Calculated properties

rev-vdW-DF2 predicts that H-doped Cu(111)/bilayer graphene coincidence interface (solute density one per 0.66 nm², 12:13 coincidence cell, 16.1° rotation, graphene strained by -1.5% and -1.5%) (remark: the same calculation in r2SCAN missed its lab check; an idealized interface, with no sites tried inside the graphene) has a Rice-Wang change in work of separation per solute atom, solute on the Cu fracture surface (negative if embrittling) of -0.06 eV.
r2SCAN meta-GGA predicts that O at the coincidence interface of Cu(111) with cubic (3C) SiC(111) terminated by Si (A = 0.72 nm² per solute, coincidence lattice of 13:9 surface meshes, azimuthal rotation 13.9°, SiC strained by -1.4% and -1.4%) (remark: this method missed its lab check; an idealized interface, with no sites tried inside the SiC; the conductor would break within itself first; includes a transfer of charge that parted faces wouldn't have) has a Rice-Wang change in cleavage work per impurity atom (negative when embrittling), impurity left on the SiC side of the cleaved interface of -1.45 eV and a change in ideal work of separation per unit area on solute segregation, solute remaining on the SiC surface of -0.32 J m⁻².
r2SCAN meta-GGA predicts that Mg at the Σ13 (510)[001] symmetric tilt grain boundary in fcc Cu (one solute atom per 0.98 nm²) (remark: only its sign was checked against measurements) has a change in ideal work of separation per segregant atom, Rice-Wang thermodynamic model, segregant remaining at its as-fractured site (negative if embrittling) of 0.23 eV and a W_sep(segregated) − W_sep(clean), as-cleaved solute position of 0.04 J m⁻².
r2SCAN meta-GGA predicts that Mn at the Rh(111)/TaN(0001) coincidence interface with Ta-terminated WC-type TaN (A = 1.00 nm² per solute, coincidence lattice of 16:13 surface meshes, azimuthal rotation 13.9°, TaN strained by 1.5% and 1.5%) (remark: this method missed its lab check; an idealized interface, with no sites tried inside the TaN; the host has moments that may be an artifact; the conductor would break within itself first) has a Rice-Wang change in cleavage work per impurity atom (negative when embrittling), impurity left on the TaN side of the cleaved interface of 0.65 eV and a change in ideal work of separation per unit area on solute segregation, solute remaining on the TaN surface of 0.10 J m⁻².
DFT (PBEsol) gives Al at a Σ17(530)[001] STGB of bcc Mo (0.87 nm² per solute atom) (remark: only its sign in r2SCAN was checked against measurements) a Δ(2γ_int) per solute atom in the Rice-Wang model, solute at its most stable site on either fracture surface (negative = embrittling) of -1.11 eV.
DFT (PBEsol) gives the P_Al substitutional defect at the (101) symmetric [010]-tilt grain boundary in θ-CuAl2 (0.92 nm² per solute atom) (remark: not checked against measurements; a lower structure of the clean boundary exists) a change in ideal work of separation per segregant atom, Rice-Wang thermodynamic model, segregant remaining at its as-fractured site (negative if embrittling) of -0.32 eV.
DFT (PBEsol) predicts that the B interstitial at the (011) twin boundary of C54-type TiSi2 (areal solute density 1/1.13 nm⁻², indices referred to a cell with a < b < c) (remark: not checked against measurements; the fracture surfaces are metastable) has a change in ideal work of separation per segregant atom, Rice-Wang thermodynamic model, segregant remaining at its as-fractured site (negative if embrittling) of -0.60 eV.
r2SCAN meta-GGA gives Al substituting for Si at the B20 CoSi(001)/Ti-terminated TiN(111) coincidence interface (A = 1.15 nm² per solute, coincidence lattice of 6:15 surface meshes, azimuthal rotation 0°, TiN strained by 1.5% and -2.4%) (remark: this method missed its lab check; an idealized interface, with no sites tried inside the TiN; the host has moments that may be an artifact; the interface was relaxed in a higher electronic state; the conductor would break within itself first) a Rice-Wang change in cleavage work per impurity atom (negative when embrittling), impurity left on the CoSi side of the cleaved interface of 0.20 eV and a change in ideal work of separation per unit area on solute segregation, solute remaining on the CoSi surface of 0.03 J m⁻².
RPBE gives Sn at the coincidence interface of Mo(110) with O-terminated α-quartz SiO2(0001) (one solute atom per 1.19 nm², matched at 17:6 surface cells, rotated by 4.7°, SiO2 strained by -0.9% and -4.3%) (remark: the same calculation in r2SCAN missed its lab check; an idealized interface, with no sites tried inside the SiO2; the partner has distorted; the conductor would break within itself first; the fracture surfaces are metastable; the bare oxygen-rich face may have a lower form) a Rice-Wang change in work of separation per solute atom, solute on the Mo fracture surface (negative if embrittling) of -3.16 eV.
RPBE predicts that Al solute at the Rh(111)∥bcc-Ta(110) CSL interface (interfacial solute density of one atom per 0.75 nm², 6:5 surface cells in coincidence at 19.5°, tantalum layer strained by -0.4% and -2.4%) (remark: the same calculation in r2SCAN missed its lab check; an idealized interface, with no sites tried inside the Ta; the conductor would break within itself first) has a Rice-Wang change in work of separation per solute atom, solute on the Rh fracture surface (negative if embrittling) of -0.16 eV.
RPBE gives interstitial C at the coincidence interface of Si-terminated CoSi2(111) with β-Si3N4(0001) (A = 0.49 nm² per solute, coincidence lattice of 4:1 surface meshes, azimuthal rotation 0°, Si3N4 strained by -1.2% and -1.2%) (remark: the same calculation in r2SCAN missed its lab check; an idealized interface, with no sites tried inside the Si3N4; the fracture surfaces are metastable; includes a transfer of charge that parted faces wouldn't have) a Rice-Wang change in cleavage work per impurity atom (negative when embrittling), impurity left on the Si3N4 side of the cleaved interface of -0.50 eV.
RPBE predicts that interstitial carbon at the coincidence boundary between the (110) face of tetragonal WSi2 and the N-terminated TiN(111) surface (A = 0.71 nm² per solute, coincidence lattice of 4:9 surface meshes, azimuthal rotation 0.2°, TiN strained by 1.2% and 0.4%) (remark: the same calculation in r2SCAN missed its lab check; an idealized interface, with no sites tried inside the TiN) has a Rice-Wang change in cleavage work per impurity atom (negative when embrittling), impurity left on the TiN side of the cleaved interface of -0.08 eV.